Calculated properties

Task: estimate the r2SCAN+rVV10 result for a neutral Bi atom on Ge's site in adatom-reconstructed clean Ge(111)-2×2 (1.66 nm² surface cell).
Answer: mean length of the Bi atom's bonds to the host (in an adatom's place) 2.92 Å, mean length of the Bi atom's bonds to the host (in the top atomic layer (a site that bears an adatom)) 2.84 Å, d̄(Bi–host), top layer, threefold site 2.71 Å, mean Bi–host bond length with Bi one atomic layer below the topmost layer 2.75 Å, avg. Bi-host bond length (Bi in atomic layer 3) 2.73 Å and average bond length between a Bi atom in the sixth atomic layer and its host neighbors 2.70 Å